{"formula": "Zn₅S₂SeTe₂", "sg": "I4̄m2", "case": "neutral native selenium interstitial (Seᵢ), 30-atom supercell, elemental reference states", "xc": "vdW-DF2", "remark": "doubtful: it includes the strain energy of another functional's geometry", "formation enthalpy [eV]": 2.8}
{"formula": "MgAgInSe₃", "sg": "Cm", "case": "(010) surface, d_slab = 4.2 Å", "xc": "optB88-vdW", "VBM depth below vacuum [eV]": 5.8}
{"formula": "YAgS₂", "sg": "C2/m", "xc": "HISS+SOC", "computed minimum direct energy gap [eV]": 3.527, "hole conductivity effective mass (directional harmonic mean) [m_0]": 0.459}
{"formula": "SrMnP", "sg": "P4/nmm", "case": "neutral missing strontium atom (v_Sr), 24-atom supercell, elemental reference states", "xc": "r2SCAN", "remark": "doubtful: it includes the strain energy of another functional's geometry", "formation enthalpy [eV]": 1.9}
{"formula": "Sn₃Ge₂Si", "sg": "I4̄m2", "case": "(100) surface, 8.6-Å-thick slab passivated with hydrogen", "xc": "SCAN+rVV10", "remark": "doubtful: it includes the strain energy of another functional's geometry", "γ (relative to bulk and molecular H₂) [J m-2]": 0.486}
{"formula": "Sn₂GeSi₁₁", "sg": "P1", "case": "indium atom occupying a tin lattice site (In_Sn) (next to 2 Si and 2 Sn), site fraction 1/4", "xc": "GAM", "D(E) averaged from about 0.4 eV below to about 0.4 eV above E_F [states/eV per atom]": 0.049}
{"formula": "HgZn4STe4", "sg": "Cm", "case": "neutral Zn vacancy (next to 4 Te), 30-atom cell", "xc": "r2SCAN", "average nearest-neighbor outward relaxation at the defect site [angstrom]": -0.159, "maximum atomic displacement in the host lattice [angstrom]": 0.269}
{"formula": "ZrPd₂Cu", "sg": "Pmmn", "case": "tantalum atom occupying a zirconium lattice site (Ta_Zr), site fraction 1/8", "xc": "r2SCAN+SOC", "remark": "doubtful: it includes the strain energy of another functional's geometry", "substitutional energy [eV]": 1.2}
{"formula": "CoNi3CuAl5", "sg": "P4mm", "case": "neutral Ni-on-Cu antisite, 40-atom cell", "xc": "PBEsol", "D(E) averaged from about 0.4 eV below to about 0.4 eV above E_F [states/eV per atom]": 0.428, "spin polarisation in the vicinity of the Fermi level [%]": 2.86, "total magnetic moment per cell [Bohr magnetons]": 1.043, "maximum atom-resolved spin moment [Bohr magnetons]": 0.305}
{"formula": "Y3RhPd2In2Sn", "sg": "Cm", "xc": "r2SCAN", "cell parameter a [angstrom]": 7.681, "lattice parameter b [angstrom]": 13.26, "unit-cell parameter c [angstrom]": 3.804}
{"formula": "TaVRh₆", "sg": "P4/mmm", "case": "neutral missing vanadium atom (Va_V), 32-atom supercell, elemental reference states", "xc": "PET-OMAD-S (machine-learned potential)", "formation enthalpy [eV]": 3.2}
{"formula": "Ag₂Te₃Mo₃O₁₆", "sg": "C2", "case": "neutral native silver interstitial (Agᵢ), 24-atom supercell, elemental reference states", "xc": "r2SCAN", "formation enthalpy [eV]": 2.0}
{"formula": "Fe₃Co₃Ga₂", "sg": "Pmmm", "case": "platinum atom occupying an iron lattice site (Pt_Fe) (next to 4 Fe and 4 Ga), 8.33% Pt doping", "xc": "r2SCAN", "cell parameter a [angstrom]": 4.001, "lattice parameter b [angstrom]": 4.025, "unit-cell parameter c [angstrom]": 5.910, "average of the 8 shortest interatomic distances from the doping site [angstrom]": 2.561, "ΔV/V (per-atom volumes) [%]": 1.283}
{"formula": "Ti₆PdSn", "sg": "Pm3̄", "case": "neutral tin antisite on the titanium site (Sn_Ti), 32-atom supercell, elemental reference states", "xc": "r2SCAN", "formation enthalpy [eV]": 0.2}
{"formula": "Sn2AsTe", "sg": "R-3m", "case": "(11-20) surface, 8.4 Å film", "xc": "v2-sregTM", "vacuum work function [eV]": 4.7}
{"formula": "Zr₂IrPtSi₂", "sg": "Pmn2₁", "case": "(010) surface, d_slab = 13.1 Å", "xc": "HSE06", "D(E) averaged from about 0.2 eV below to about 0.2 eV above E_F [states/eV per atom]": 0.425}